{"formula": "bare silicon (001) wafer surface, 2×1 reconstructed", "case": "reaction C2H2(g) → C2H2* (addition to dangling bonds; one C atom bonds to each site) at the two atoms of one dimer (bare Si and bare Si), in-plane supercell area 2.36 nm²", "xc": "r2SCAN+rVV10", "remark": "this method missed its lab check on barriers; a barrierless path may exist", "surface reaction barrier from the adsorbed reactant, E_act [eV]": 0.05, "relative energy of the transition state (zero = separated reactants) [eV]": -0.67, "reverse barrier [eV]": 2.36}
{"formula": "α-quartz SiO2(0001) with 9.7 geminal silanols per nm²", "case": "etch step (*O)2Si(OH)2 + H3PO4(g) → (*O)Si(OH)2(OPO(OH)2) + *OH (H3PO4 breaking the Si-O back bond), 1.44 nm² cell", "xc": "r2SCAN+rVV10", "remark": "this method missed its lab check on barriers", "E(TS) − E(adsorbed reactants) [eV]": 1.80, "transition state energy E_TS referenced to the free reactants [eV]": 0.77, "reverse barrier [eV]": 0.75}